[rMS-RPBEl] W₂NbS₄Se₂ [P3̄m1, trigonal] (remark: doubtful: it includes the strain energy of another functional's geometry): ΔHf = -0.5 eV atom⁻¹
[optPBE-vdW] Cd₄SeSTe₂ [Aem2, orthorhombic]: ΔHf = -0.5 eV atom⁻¹